Relaxed structures from a DFT study of these cases:
- an As vacancy with added F near the interface of Al2O3 on In-terminated InAs(001)
- an As vacancy near the interface of Al2O3 on In-terminated InAs(001)

They can include metastable forms and reference structures, such as a clean host or a free molecule. Learned potentials proposed many of the starting structures, and made any amorphous part.

A periodic cell (Al62As40FH2In48O104, charge +1), relaxed in r2SCAN:
257
Lattice="12.2171 0 0 0 12.2171 0 -0.1269 -0.2775 28.9809" pbc="T T T"
In 3.289 5.418 -0.002
O 10.121 10.034 0.022
In 2.711 0.171 0.305
In 11.935 9.024 0.415
In 6.171 2.933 0.549
In 8.956 6.11 0.495
In 6.305 8.713 0.47
In 9.19 11.868 0.594
As 1.399 4.155 1.423
As 4.455 7.284 1.618
As 1.488 10.539 1.702
As 10.745 1.308 1.887
As 4.422 1.47 1.853
As 10.663 7.371 2.002
As 7.401 10.578 1.96
As 7.567 4.531 2.053
In 3.005 8.93 3.147
In 0.094 5.771 3.19
In 9.176 2.915 3.324
In 2.882 3.002 3.313
In 9.082 9.009 3.3
In 5.933 5.992 3.428
In 0.097 12.038 3.362
In 5.912 12.126 3.412
As 7.572 1.396 4.841
As 10.726 4.394 4.846
As 1.529 7.401 4.754
As 4.415 10.484 4.827
As 10.717 10.488 4.783
As 1.498 1.405 4.913
As 4.441 4.426 4.923
As 7.56 7.509 4.875
In 9.231 12.094 6.222
In 9.123 5.922 6.304
In -0.02 8.912 6.303
In 5.925 8.949 6.333
In 6.057 2.919 6.393
In 12.135 2.863 6.437
In 2.966 5.976 6.447
In 2.959 12.027 6.402
As 7.921 10.2 7.587
As 4.481 1.392 7.905
As 10.564 1.366 7.944
As 1.431 4.417 7.946
As 7.568 4.471 7.892
As 10.7 7.362 7.865
As 1.407 10.512 7.882
As 4.514 7.485 7.984
F 7.238 11.395 8.854
In 9.041 2.942 9.443
In 2.989 9.085 9.42
In 12.111 12.042 9.423
In 2.944 2.909 9.453
In 6.05 5.934 9.498
In 12.114 5.86 9.51
In 9.231 8.821 9.468
In 5.673 0.272 9.921
As 1.478 7.485 10.848
As 10.58 10.544 10.942
As 1.395 1.372 10.972
As 4.51 4.374 10.998
As 7.571 7.472 11.015
As 10.548 4.377 11.079
As 4.393 10.58 11.116
As 7.556 1.583 11.156
In 2.945 5.964 12.4
In 0.006 9.021 12.359
In 6.034 9.023 12.534
In 9.067 12.087 12.491
In 2.877 -0.034 12.638
In 12.084 2.812 12.586
In 9.093 5.991 12.632
In 5.986 3.011 12.75
As 4.371 7.517 13.912
As 10.824 7.513 13.901
As 1.428 4.441 13.969
As 1.347 10.572 14.023
As 7.475 10.673 13.971
As 10.627 1.227 14.187
As 4.426 1.413 14.238
As 7.465 4.593 14.266
In 9.204 9.159 15.177
In 8.765 2.609 15.388
In 0 5.958 15.534
In 2.912 9.147 15.543
In 3.161 3.315 15.552
H 8.226 7.719 15.635
In 5.697 6.038 15.673
In 5.855 11.91 15.743
In 11.962 11.71 15.78
O 7.183 1.352 16.012
O 4.719 10.108 16.12
O 10.986 9.911 16.277
O 3.988 5.034 16.532
O 10.868 5.125 16.739
O 6.382 7.577 16.932
O 1.375 6.731 16.992
O 3.777 7.717 17.122
O 1.185 0.079 17.233
Al 5.157 8.792 17.222
O 8.3 9.821 17.272
O 2.366 2.625 17.351
O 8.923 2.683 17.431
O 1.737 9.636 17.492
Al 3.018 6.128 17.615
O 9.735 7.736 17.596
Al 7.947 8.083 17.602
Al 9.784 5.958 17.742
Al 7.244 1.378 17.784
O 11.441 1.757 17.776
O 8.134 5.352 17.82
O 5.991 0.1 17.949
Al 0.914 1.686 17.942
Al 10.723 9.206 17.868
Al 1.31 8.085 18.141
O 8.643 0.476 18.449
Al 1.848 11.152 18.401
Al 8.66 10.97 18.537
Al 8.199 3.798 18.581
O 5.701 9.65 18.613
Al 9.97 1.763 18.715
O 6.707 2.81 18.742
O 10.422 10.684 18.807
O 11.985 8.473 18.928
O 3.415 11.493 18.933
Al 2.92 3.142 18.974
O 2.594 4.88 18.964
Al 5.091 11.258 19.013
O 2.436 7.36 19.29
O 7.559 7.723 19.325
O 5.5 5.149 19.442
O 10.014 5.899 19.483
O 1.579 2.13 19.602
O 9.193 3.056 19.866
Al 6.369 6.524 19.909
O 0.775 11.538 19.888
O 8.031 10.236 19.961
O 4.216 2.654 20.096
Al 5.78 3.561 20.06
Al 6.562 9.18 20.206
Al 11.183 11.529 20.164
O 10.606 0.955 20.31
O 0.23 6.2 20.34
Al 1.935 5.701 20.436
O 5.261 7.844 20.356
O 11.542 3.41 20.462
Al 11.131 5.057 20.533
Al 3.552 7.93 20.542
Al 11.632 7.84 20.582
Al 9.064 6.631 20.843
O 5.541 10.803 20.776
Al 0.819 2.806 21.044
O 9.889 8.179 20.964
O 2.97 9.436 21.237
O 7.461 6.093 21.253
Al 1.535 -0.049 21.421
Al 10.088 2.418 21.365
Al 8.923 9.753 21.438
O 3.086 6.531 21.502
O 10.606 10.551 21.535
O 3.291 0.099 21.631
O 6.688 3.604 21.582
O 1.711 4.235 21.576
O 5.919 1.105 21.663
Al 4.218 1.66 21.652
O 10.12 5.546 21.876
O 7.35 8.828 21.941
Al 4.084 10.665 21.939
O 0.302 8.292 21.976
O 0.829 1.412 22.109
Al 6.594 11.758 22.248
O 8.274 11.192 22.344
O 8.768 1.702 22.351
Al 1.662 9.35 22.521
O 0.846 10.947 22.476
Al 7.07 2.196 22.608
Al 7.087 5.168 22.724
O 3.825 2.721 22.944
O 10.996 2.994 22.918
O 5.279 5.192 22.995
Al 4.032 6.433 22.963
Al 11.421 10.781 23.109
O 4.824 7.945 23.165
O 5.365 10.952 23.183
Al 8.983 0.225 23.442
Al 1.505 4.588 23.357
O 0.136 5.628 23.41
Al 6.538 8.177 23.39
O 10.856 0.238 23.51
O 8.47 4.362 23.516
Al 10.449 4.981 23.587
O 3.021 10.41 23.604
Al 12.076 1.714 23.651
O 7.159 0.602 23.79
Al 0.022 7.443 23.794
Al 4.793 3.756 23.916
O 1.799 8.238 23.851
O 2.847 5.584 24.037
O 7.233 6.641 23.978
O 6.346 2.875 24.189
O 11.499 9.383 24.184
O 1.075 3.153 24.279
O 10.478 6.748 24.299
Al 4.266 11.337 24.455
O 8.949 11.357 24.938
O 6.586 9.099 24.973
O 4.503 0.715 25.063
Al 8.351 3.645 25.118
Al 2.698 9.184 25.067
O 0.657 0.904 25.231
Al 6.498 1.302 25.334
O 10.086 4.148 25.331
Al 7.507 10.488 25.532
O 4.518 4.54 25.551
Al 3.41 5.958 25.716
O 0.37 7.52 25.691
Al 7.348 6.429 25.769
O 3.593 7.756 25.779
O 4.228 10.173 25.785
O 8.185 2.026 25.897
Al 1.325 2.469 25.879
Al 12.013 9.279 25.901
Al 10.484 6.921 26.031
O 1.463 10.149 26.012
O 7.277 4.649 26.155
Al 5.227 8.449 26.177
O 6.47 11.756 26.223
O 11.414 10.924 26.412
Al 0.71 11.783 26.404
O 8.778 7.146 26.487
Al 9.735 11.198 26.526
Al 4.115 1.419 26.636
O 5.881 6.89 26.573
O 5.667 2.266 26.732
O 2.777 2.41 26.752
Al 5.688 4.072 26.769
Al 10.907 4.041 26.867
O 8.46 9.99 26.924
O 0.177 3.119 27.018
O 2.3 5.634 27.046
O 10.774 8.45 26.983
O 11.413 5.719 27.074
Al 5.135 10.997 27.114
Al 0.776 6.591 27.165
Al 8.748 1.792 27.593
O 4.071 -0.005 27.743
O 9.577 0.243 27.681
O 5.529 9.416 27.723
Al 9.114 8.59 27.765
O 0.98 0.358 27.987
O 10.055 2.924 27.951
H 9.075 5.044 27.992
O 5.041 4.264 28.402
O 1.002 7.562 28.547
O 7.584 1.508 28.844
In 11.933 2.019 28.789
O 8.037 7.736 28.934

A periodic cell (Al62As40FH2In48O104, net moment 1 μB), relaxed in r2SCAN:
257
Lattice="12.2171 0 0 0 12.2171 0 -0.1269 -0.2775 28.9809" pbc="T T T"
In 3.293 5.413 0.001
O 10.129 10.025 0.008
In 2.705 0.183 0.307
In 11.94 9.021 0.441
In 8.953 6.108 0.505
In 6.308 8.716 0.483
In 6.17 2.952 0.575
In 9.209 11.851 0.611
As 1.399 4.156 1.42
As 4.456 7.283 1.618
As 1.492 10.546 1.704
As 10.749 1.311 1.886
As 4.417 1.475 1.853
As 10.658 7.369 2.013
As 7.401 10.581 1.963
As 7.566 4.545 2.074
In 0.091 5.766 3.202
In 3.003 8.929 3.151
In 9.174 2.91 3.331
In 2.877 3.003 3.317
In 9.077 9.008 3.316
In 5.929 6.005 3.446
In 0.099 12.042 3.366
In 5.907 12.13 3.415
As 7.569 1.395 4.837
As 1.527 7.399 4.751
As 4.409 10.488 4.822
As 10.721 10.489 4.779
As 1.496 1.409 4.918
As 4.436 4.428 4.922
As 10.722 4.39 4.852
As 7.555 7.52 4.895
In 9.229 12.089 6.218
In 9.12 5.92 6.316
In -0.022 8.909 6.306
In 5.907 8.958 6.347
In 6.052 2.916 6.391
In 12.129 2.859 6.447
In 2.957 12.026 6.407
In 2.96 5.974 6.451
As 7.929 10.183 7.565
As 4.488 1.383 7.903
As 10.562 1.356 7.946
As 1.435 4.407 7.948
As 7.562 4.464 7.894
As 10.704 7.356 7.868
As 1.407 10.508 7.882
As 4.509 7.475 7.986
F 7.291 11.413 8.848
In 9.04 2.934 9.444
In 2.987 9.077 9.422
In 12.113 12.037 9.426
In 2.95 2.897 9.458
In 6.045 5.924 9.504
In 12.117 5.851 9.513
In 9.223 8.817 9.465
In 5.698 0.251 9.907
As 1.477 7.478 10.853
As 10.575 10.539 10.941
As 1.396 1.366 10.973
As 4.507 4.366 11.008
As 7.571 7.46 11.014
As 10.548 4.368 11.075
As 4.403 10.572 11.106
As 7.557 1.577 11.162
In 2.939 5.955 12.409
In 0.002 9.018 12.355
In 6.032 9.01 12.525
In 9.073 12.086 12.496
In 2.891 -0.038 12.627
In 12.079 2.802 12.585
In 9.09 5.975 12.627
In 5.988 3.004 12.756
As 4.375 7.506 13.917
As 10.822 7.501 13.898
As 1.421 4.431 13.978
As 1.358 10.565 14.012
As 7.477 10.659 13.969
As 10.633 1.217 14.199
As 4.43 1.401 14.245
As 7.467 4.585 14.276
In 9.213 9.151 15.171
In 8.767 2.599 15.387
In 3.164 3.306 15.55
In -0.006 5.954 15.537
In 2.913 9.134 15.531
In 5.693 6.023 15.677
H 8.235 7.718 15.665
In 5.862 11.894 15.741
In 11.972 11.685 15.766
O 7.187 1.339 16.02
O 4.711 10.102 16.134
O 10.992 9.889 16.283
O 3.982 5.021 16.544
O 10.861 5.128 16.75
O 6.372 7.571 16.94
O 1.369 6.717 17.007
O 3.765 7.706 17.141
O 1.177 0.074 17.242
Al 5.145 8.782 17.23
O 8.289 9.826 17.272
O 2.368 2.618 17.356
O 8.921 2.676 17.438
O 1.737 9.633 17.501
Al 3.012 6.114 17.615
O 9.73 7.736 17.615
Al 7.942 8.087 17.592
Al 7.248 1.369 17.788
O 11.447 1.78 17.799
O 8.131 5.348 17.846
Al 9.778 5.959 17.753
Al 0.917 1.683 17.945
Al 10.728 9.196 17.874
O 5.997 0.091 17.96
Al 1.315 8.08 18.144
Al 1.847 11.149 18.404
O 8.648 0.472 18.461
Al 8.659 10.965 18.539
Al 8.2 3.788 18.588
O 5.688 9.64 18.622
Al 9.971 1.762 18.721
O 6.708 2.8 18.75
O 10.421 10.675 18.811
O 11.989 8.465 18.935
O 3.412 11.494 18.945
Al 2.923 3.136 18.975
O 2.592 4.872 18.973
Al 5.088 11.252 19.015
O 2.426 7.354 19.308
O 7.555 7.725 19.322
O 5.497 5.142 19.449
O 10.022 5.9 19.493
O 1.586 2.122 19.609
O 9.198 3.056 19.875
Al 6.374 6.517 19.899
O 0.773 11.532 19.894
O 8.03 10.232 19.965
O 4.218 2.647 20.099
Al 5.78 3.555 20.062
Al 6.562 9.171 20.204
Al 11.182 11.523 20.165
O 10.605 0.949 20.318
Al 1.937 5.699 20.44
O 0.23 6.19 20.352
O 5.264 7.833 20.364
O 11.546 3.402 20.48
Al 11.131 5.048 20.539
Al 3.555 7.922 20.547
Al 11.633 7.83 20.583
O 5.541 10.799 20.781
Al 9.068 6.623 20.851
Al 0.828 2.802 21.048
O 9.89 8.172 20.973
O 7.463 6.084 21.248
O 2.973 9.429 21.24
Al 1.533 -0.053 21.423
Al 10.091 2.41 21.372
Al 8.923 9.747 21.439
O 3.089 6.524 21.509
O 10.605 10.545 21.536
O 3.29 0.094 21.637
O 6.69 3.596 21.584
O 1.717 4.231 21.582
O 5.919 1.098 21.666
Al 4.219 1.654 21.653
O 10.12 5.534 21.882
O 7.351 8.821 21.942
Al 4.084 10.66 21.941
O 0.302 8.287 21.977
O 0.828 1.407 22.114
Al 6.594 11.749 22.248
O 8.274 11.183 22.349
O 8.768 1.693 22.354
Al 1.662 9.345 22.52
O 0.847 10.943 22.478
Al 7.071 2.188 22.61
Al 7.088 5.159 22.721
O 3.825 2.716 22.944
O 10.989 2.988 22.932
O 5.281 5.183 22.998
Al 4.035 6.425 22.968
Al 11.421 10.776 23.109
O 4.825 7.937 23.172
O 5.365 10.943 23.186
Al 8.982 0.216 23.447
Al 1.509 4.585 23.361
O 0.139 5.622 23.414
Al 6.539 8.169 23.39
O 10.855 0.231 23.511
O 8.468 4.351 23.517
Al 10.451 4.971 23.592
O 3.021 10.404 23.605
Al 12.075 1.708 23.655
O 7.158 0.593 23.792
Al 0.024 7.438 23.797
O 1.801 8.233 23.848
Al 4.794 3.747 23.919
O 2.851 5.58 24.043
O 7.237 6.633 23.972
O 6.345 2.865 24.187
O 11.499 9.378 24.182
O 1.079 3.147 24.277
O 10.478 6.742 24.296
Al 4.266 11.328 24.457
O 8.947 11.35 24.943
O 6.586 9.091 24.972
O 4.497 0.707 25.059
Al 8.352 3.637 25.12
Al 2.692 9.178 25.069
O 0.653 0.901 25.229
Al 6.499 1.294 25.334
O 10.085 4.148 25.334
Al 7.505 10.48 25.532
O 4.518 4.528 25.552
Al 3.418 5.954 25.723
O 0.374 7.519 25.688
Al 7.342 6.417 25.763
O 3.585 7.754 25.782
O 4.226 10.165 25.787
O 8.188 2.018 25.896
Al 1.326 2.465 25.879
Al 12.007 9.275 25.901
Al 10.476 6.912 26.028
O 1.457 10.147 26.008
O 7.276 4.638 26.154
Al 5.222 8.443 26.175
O 6.466 11.747 26.221
O 11.408 10.921 26.411
Al 0.704 11.78 26.404
O 8.77 7.131 26.483
Al 9.728 11.186 26.536
Al 4.115 1.408 26.635
O 5.865 6.874 26.551
O 5.665 2.255 26.722
O 2.779 2.401 26.747
Al 5.689 4.057 26.769
Al 10.908 4.038 26.869
O 8.452 9.977 26.923
O 0.183 3.124 27.013
O 2.3 5.633 27.046
O 10.762 8.444 26.963
O 11.413 5.718 27.07
Al 5.134 10.987 27.119
Al 0.776 6.59 27.163
Al 8.745 1.79 27.599
O 4.071 -0.014 27.742
O 9.553 0.23 27.689
O 5.531 9.404 27.721
Al 9.112 8.581 27.763
O 10.063 2.912 27.945
O 0.98 0.358 27.979
H 9.088 5.038 28.005
O 5.046 4.26 28.399
O 0.995 7.572 28.537
O 7.572 1.54 28.842
In 11.952 2.031 28.8
O 8.032 7.73 28.927

A periodic cell (Al62As40FH2In48O104, net moment 1 μB), relaxed in r2SCAN:
257
Lattice="12.2171 0 0 0 12.2171 0 -0.1269 -0.2775 28.9809" pbc="T T T"
In 3.288 5.438 0.014
O 10.132 10.021 0.001
In 2.696 0.169 0.32
In 8.937 6.107 0.523
In 6.299 8.732 0.492
In 11.937 9.021 0.468
In 6.158 2.983 0.602
In 9.224 11.838 0.628
As 1.389 4.18 1.434
As 4.438 7.309 1.635
As 1.466 10.556 1.749
As 10.734 1.335 1.891
As 4.408 1.481 1.86
As 10.636 7.376 2.03
As 7.389 10.597 1.968
As 7.553 4.56 2.116
In 0.097 5.804 3.234
In 2.975 8.931 3.208
In 2.859 3.003 3.328
In 9.046 9.011 3.342
In 9.134 2.89 3.382
In 0.039 12.05 3.404
In 5.922 12.165 3.444
In 5.907 6.034 3.475
As 10.712 4.407 4.845
As 1.449 7.464 4.817
As 4.441 10.485 4.824
As 10.623 10.534 4.801
As 1.48 1.409 4.929
As 7.598 1.353 4.914
As 4.405 4.445 4.93
As 7.519 7.541 4.926
In 9.097 5.925 6.325
In 6.031 2.905 6.381
In 12.059 9.039 6.447
In 5.986 9.052 6.436
In 3.015 12.059 6.4
In 12.146 2.911 6.453
In 2.931 6.013 6.456
In 9.176 11.962 6.502
As 4.515 1.384 7.932
As 10.574 1.455 7.95
As 7.546 4.454 7.892
As 10.608 7.372 7.91
As 1.513 10.516 7.885
F 10.598 10.511 7.937
As 1.449 4.429 7.973
As 4.531 7.476 7.965
As 7.461 10.582 7.968
In 9.196 9.113 9.337
In 11.988 11.906 9.315
In 3.049 9.069 9.449
In 2.952 2.864 9.488
In 9.044 2.959 9.474
In 12.076 5.875 9.507
In 6.075 5.961 9.512
In 6.006 12.115 9.54
As 1.486 7.471 10.838
As 1.351 1.302 10.906
As 7.549 1.454 11.044
As 4.529 4.366 10.98
As 7.638 7.523 10.953
As 10.561 4.376 11.103
As 10.603 10.531 11.062
As 4.478 10.604 11.061
In 2.958 5.947 12.395
In 0.039 8.988 12.399
In 9.095 -0.103 12.526
In 2.93 -0.018 12.547
In 6.049 8.988 12.487
In 12.123 2.773 12.558
In 9.076 6.011 12.601
In 6.006 2.914 12.656
As 4.388 7.504 13.904
As 10.829 7.478 13.915
As 1.44 4.419 13.961
As 1.419 10.575 13.986
As 7.481 10.651 13.951
As 10.659 1.24 14.213
As 4.445 1.389 14.216
As 7.457 4.543 14.195
In 9.212 9.153 15.169
In 8.772 2.609 15.383
In 3.183 3.293 15.535
In 0.006 5.924 15.538
In 2.932 9.137 15.535
In 5.721 6.007 15.644
H 8.245 7.704 15.654
In 12.004 11.669 15.737
In 5.879 11.883 15.725
O 7.195 1.337 16.005
O 4.732 10.09 16.129
O 11.001 9.893 16.268
O 4.004 5.014 16.52
O 10.892 5.093 16.765
O 6.384 7.546 16.929
O 1.385 6.71 16.991
O 3.776 7.704 17.137
O 1.18 0.07 17.231
Al 5.166 8.767 17.222
O 2.38 2.613 17.343
O 8.316 9.797 17.272
O 8.922 2.667 17.431
O 1.741 9.626 17.486
Al 3.029 6.105 17.596
O 9.75 7.714 17.599
Al 7.958 8.053 17.586
Al 9.797 5.938 17.745
Al 7.256 1.363 17.776
O 11.452 1.78 17.796
O 8.144 5.335 17.809
O 6.004 0.082 17.942
Al 0.921 1.68 17.934
Al 10.731 9.19 17.859
Al 1.322 8.071 18.133
O 8.654 0.46 18.447
Al 1.851 11.143 18.394
Al 8.668 10.953 18.533
Al 8.203 3.784 18.579
O 5.71 9.632 18.609
Al 9.975 1.753 18.716
O 6.712 2.793 18.739
O 10.429 10.666 18.804
O 11.994 8.459 18.921
O 3.421 11.478 18.926
Al 2.929 3.134 18.965
O 2.604 4.872 18.958
Al 5.098 11.242 19
O 2.426 7.353 19.305
O 7.565 7.706 19.317
O 5.51 5.133 19.436
O 10.01 5.878 19.488
O 1.588 2.125 19.598
O 9.196 3.044 19.867
Al 6.372 6.511 19.903
O 0.779 11.529 19.885
O 8.036 10.225 19.96
O 4.222 2.642 20.091
Al 5.786 3.545 20.055
Al 6.568 9.166 20.199
Al 11.186 11.516 20.158
O 10.606 0.941 20.312
O 0.227 6.186 20.34
Al 1.938 5.699 20.426
O 5.264 7.831 20.35
O 11.542 3.397 20.48
Al 11.129 5.044 20.54
Al 3.555 7.919 20.544
Al 11.637 7.83 20.573
Al 9.064 6.62 20.843
O 5.543 10.792 20.77
Al 0.829 2.8 21.039
O 9.893 8.166 20.96
O 2.973 9.427 21.234
O 7.46 6.08 21.251
Al 1.533 -0.054 21.418
Al 10.089 2.402 21.369
Al 8.926 9.741 21.436
O 3.092 6.517 21.502
O 10.606 10.54 21.53
O 3.289 0.091 21.624
Al 4.22 1.65 21.646
O 6.69 3.59 21.579
O 1.714 4.232 21.573
O 5.919 1.093 21.661
O 10.116 5.533 21.88
O 7.353 8.813 21.936
Al 4.084 10.657 21.93
O 0.303 8.287 21.968
O 0.827 1.406 22.107
Al 6.595 11.745 22.247
O 8.274 11.175 22.35
O 8.765 1.684 22.35
Al 1.662 9.344 22.516
O 0.844 10.942 22.471
Al 7.07 2.183 22.608
Al 7.084 5.154 22.721
O 3.821 2.711 22.936
O 10.983 2.984 22.931
O 5.277 5.176 22.997
Al 4.032 6.419 22.965
Al 11.42 10.773 23.104
O 4.825 7.932 23.157
O 5.361 10.941 23.177
Al 8.979 0.21 23.45
Al 1.505 4.585 23.355
O 0.134 5.622 23.41
Al 6.538 8.165 23.386
O 10.852 0.227 23.507
O 8.463 4.345 23.517
Al 10.446 4.97 23.59
O 3.016 10.401 23.598
Al 12.072 1.707 23.652
O 7.155 0.587 23.791
Al 0.021 7.438 23.797
O 1.795 8.232 23.844
Al 4.787 3.74 23.917
O 2.845 5.579 24.04
O 7.232 6.628 23.971
O 6.338 2.858 24.182
O 11.497 9.378 24.178
O 1.077 3.146 24.273
O 10.474 6.741 24.295
Al 4.262 11.323 24.451
O 8.942 11.348 24.949
O 6.579 9.089 24.967
O 4.488 0.7 25.057
Al 8.348 3.634 25.122
Al 2.682 9.179 25.068
O 0.642 0.904 25.233
Al 6.493 1.292 25.333
O 10.08 4.149 25.333
O 4.507 4.523 25.549
Al 7.497 10.477 25.534
Al 3.413 5.953 25.723
O 0.374 7.523 25.688
Al 7.332 6.41 25.763
O 3.577 7.754 25.776
O 4.219 10.162 25.782
O 8.182 2.015 25.895
Al 1.321 2.467 25.877
Al 11.997 9.277 25.901
Al 10.464 6.91 26.026
O 1.448 10.152 26.006
O 7.265 4.632 26.153
Al 5.213 8.441 26.172
O 6.457 11.744 26.22
O 11.398 10.925 26.417
Al 0.695 11.784 26.41
O 5.851 6.869 26.542
O 8.759 7.118 26.489
Al 9.716 11.182 26.547
Al 4.106 1.4 26.635
O 5.653 2.251 26.714
O 2.772 2.395 26.746
Al 5.676 4.05 26.77
Al 10.906 4.039 26.866
O 10.746 8.444 26.949
O 8.439 9.97 26.927
O 0.184 3.131 27.016
O 2.297 5.642 27.053
O 11.406 5.72 27.07
Al 5.123 10.983 27.116
Al 0.768 6.597 27.165
Al 8.731 1.794 27.604
O 4.056 -0.022 27.745
O 9.522 0.224 27.7
O 5.52 9.4 27.718
Al 9.104 8.574 27.764
O 10.062 2.907 27.936
O 0.971 0.36 27.99
H 9.07 5.027 28.027
O 5.031 4.267 28.399
O 0.983 7.58 28.54
O 7.553 1.587 28.844
In 11.945 2.042 28.804
O 8.02 7.73 28.933
